compound, symmetry, theory, formation energy [eV/atom]
LiAg2NbSe3S, Cm, DFT (r2SCAN), -0.8
PbHg4Se2Te3, I-4m2, DFT (r2SCAN), -0.2